Calculated properties

Calculations on tetragonal ordered Hf0.5Zr0.5O2 in P-4m2, no. 115 with r2SCAN+rVV10 (remark: doubtful: it includes the strain energy of another functional's geometry) yield a formation energy from the elements of -3.89 eV atom⁻¹.
With PBEsol, we obtain for hexagonal ordered CrSe0.5Te0.5 in P-6m2, no. 187 an atomic volume of 19.1 Å^3/atom.
With r2SCAN+rVV10, we obtain for hexagonal ScY2AlO6 in P-6m2, no. 187 (remark: without LO-TO splitting) a top zone-centre optical mode of 853 cm-1.
With PBE, we obtain for orthorhombic GeWO5 in Pmma, no. 51 (+1.5% axial strain in the [100] direction) a unit-cell parameter a of 6.867 Å, a lattice constant b of 3.729 Å, a unit-cell parameter c of 6.127 Å, a volumetric mass density of 7.122 g/cm³, a ⟨dNN⟩ of 1.900 Å and a minimum first-shell distance around Ge of 1.865 Å.
With PBE+D3(BJ), we obtain for NiAs-type BaO in P63/mmc (-1% biaxial strain in the (0001) plane) an atomic volume of 20.4 Å^3/atom.
Calculations on orthorhombic SnGeSi2O8 in Cmm2, no. 35 (-3% axial strain in the [100] direction) with PBE yield an atomic volume of 9.3 Å^3/atom.
Calculations on ScIn7N8 in C2/m (-3% uniaxial strain along [001]) with PET-OMat-S (machine-learned potential) yield an atomic volume of 12.7 Å^3/atom.
Calculations on trigonal ordered GaTe0.5Se0.5 in P3m1, no. 156 (P3m1 configuration, 10% heteroatomic pairs) with PBE+D3(BJ) yield an atomic volume of 27.1 Å^3/atom.
Calculations on tetragonal NbO2 (niobium dioxide) in P4_2/mnm, no. 136 (in the unit cell of VO2) with PBEsol yield a ⟨dNN⟩ of 1.868 Å and a mean Nb-site bond distance (CN = 6) of 1.915 Å.
With PBE+D3, we obtain for tetragonal NaSb in P4/mmm, no. 123 (in the unit cell of NaBi) a lowest ω_opt(Γ) (< 0 if imaginary) of 89.62 cm-1.
With LDA, we obtain for TiO2 in P3121 (on the lattice of GeO2) (remark: without LO-TO splitting) a top zone-centre optical mode of 890 cm-1. Experiment gives unstrained TiO2 (rutile, P42/mnm) a highest zone-centre phonon of 826 cm⁻¹ (Raman-active B2g mode).
Calculations on rhombohedral CdSnO3 (cadmium metastannate) in R32, no. 155 (+0.75% axial strain in the [1-100] direction) with PBEsol yield an elastic strain energy of 0.262 meV atom⁻¹ and a σ_uniaxial (tensile > 0) of 0.972 GPa.